Computed values

HISS predicts that a threefold-coordinated Si with two O and one Si neighbours and an unpaired dangling bond, near the SiO2/Si(001) interface (model 2) (0.9 Å into the amorphous SiO2 from interface 1, total charge +1, reaction: Si-F → bare Si + F in a nearby bond) (remark: one path at one site in one model; the bonds that change differ from those named; not checked against measurements) has a final-state energy relative to the neutral passivated site and a hole at the Si valence-band maximum of 0.59 eV.